Calculated properties

crystal	symmetry	case	experiment	theory	remark	result
Cd3SSe2	P63mc	-	-	mTASK	-	calculated largest Eg near the Fermi energy 2.382 eV; calculated HOMO-LUMO energy gap ΔEHL 2.382 eV
Pb₃Sn₂SeTe₄	#139	-	-	r²SCAN+SOC	doubtful: it includes the strain energy of another functional's geometry	enthalpy of formation -0.37 eV/atom
CuAlSeTe	#24	-	-	r2SCAN meta-GGA	-	lattice parameter a 5.831 angstrom; b lattice parameter 5.834 angstrom; c lattice constant 11.50 angstrom
W₄MoS₇Se₃	#8	-	-	PET-OMat-S+D3(BJ) (machine-learned potential)	-	mean atomic volume 18.4 Å³/atom
GeSi₃	#25	-	-	r2SCAN meta-GGA	-	lattice parameter a 3.866 angstrom; b lattice parameter 6.393 angstrom; c lattice constant 6.696 angstrom
Mg3La	P63/mmc	(0001) surface, 10.5 Å film	-	DFT (PBEsol)	-	electron work function 3.30 eV
MnCo₂Sn	#225	Zn-for-Mn substitution, sublattice concentration 1/8	-	PBEsol+DMFT	-	largest lasting magnetic moment of any d shell in the paramagnetic regime 3.574 μ_B; maximum short-time (τ = 0) d-shell moment 3.723 μ_B
Hf3Si2	P4/mbm	-	a = 7, c = 3.671 Å (U3Si2 type)	r2SCAN meta-GGA	-	lattice parameter a 7.005 angstrom; c lattice constant 3.655 angstrom
AgCu₆	#71	-	-	PET-OMat-S (machine-learned potential)	-	shear modulus (VRH average) 38.23 GPa; VRH Young's modulus 104.5 GPa; Poisson's ratio from the Hill-averaged bulk and shear moduli 0.366; longitudinal wave velocity of the polycrystalline aggregate 4.453 km/s; transverse acoustic velocity vT in polycrystalline form 2.045 km/s; θD from elastic constants 294.1 K
Cd₂SeTe	#129	-	-	HSE06 hybrid DFT	-	electronic DOS in a window of about ±0.4 eV centered on the Fermi energy 0.174 states/eV per atom
Sc₅SiSeS₄	#12	-	-	DFT (PBEsol)	-	enthalpy of formation -1.74 eV/atom
AuAgIn₄	#123	-	-	r2SCAN meta-GGA	-	enthalpy of formation -0.19 eV/atom
Ba₂N (dibarium nitride)	#166	-	-	DFT-LDA	-	electronic DOS in a window of about ±0.2 eV centered on the Fermi energy 0.683 states/eV per atom; ⟨vF⟩ 2.755 10⁵ m/s
CaBiS2Br	C2/m	As substituting for S (4-fold site), 1 in 12	-	CAM-B3LYP	-	calculated HOMO-LUMO energy gap ΔEHL 4.127 eV; total spin moment per cell 1 μ_B; maximum local spin moment 0.572 μ_B
HfAs	#160	neutral C interstitial, supercell size: 28 atoms, chemical potential limit: Hf-rich	-	optB86b-vdW	doubtful: it includes the strain energy of another functional's geometry	formation enthalpy 2.64 eV
Y4InSe3	I4/mmm	-	-	r2SCAN meta-GGA	-	enthalpy of formation -1.70 eV/atom
MgAg₄Al₂	#166	(0001) surface, 20.8-Å-thick slab	-	r2SCAN meta-GGA	-	avg. NN distance rNN 2.639 angstrom; extent of the slab's atomic coordinates along the surface normal 19.21 angstrom; minimum interatomic distance 2.624 angstrom
Ge₄Sb₂Te₇ (GST-427)	#166	neutral Te antisite on the Sb site, 52-atom supercell, referenced to the pure elements	-	rVV10	-	formation enthalpy 0.99 eV
K₂AgBr₅	#107	-	-	MACE-MPA-0 (machine-learned potential)	-	mean atomic volume 34.6 Å³/atom
Ge4SeTe2S	Cm	-	-	PET-MAD-S 1.6 (machine-learned potential)	-	shear modulus (VRH average) 17.77 GPa; VRH Young's modulus 42.41 GPa; highest Gamma-point phonon wavenumber of the calculated cell 244.2 cm-1; Poisson's ratio from the Hill-averaged bulk and shear moduli 0.193; longitudinal wave velocity of the polycrystalline aggregate 2.979 km/s; transverse acoustic velocity vT in polycrystalline form 1.838 km/s
HfTi₂N₂	#71	(100) surface, 9.3-Å-thick slab	-	DFT (PBEsol)	-	surface energy γ 3.10 J m⁻²
D03-type V₃Al	-	-	-	MS-PBEl	-	electronic DOS in a window of about ±0.2 eV centered on the Fermi energy 0.818 states/eV per atom; ⟨vF⟩ 1.513 10⁵ m/s
Y₄Au₅In	#123	neutral Y antisite on the Au site (next to 6 Au and 8 Y), 40 atoms/cell	-	vdW-DF	doubtful: the average over energy may be far from the value at the Fermi level itself, and can even change the other way	electronic DOS in a window of about ±0.4 eV centered on the Fermi energy 0.710 states/eV per atom
YHf₂Zr₃N₆	#2	-	-	r2SCAN meta-GGA	-	lattice parameter a 3.254 angstrom; b lattice parameter 6.535 angstrom; c lattice constant 7.286 angstrom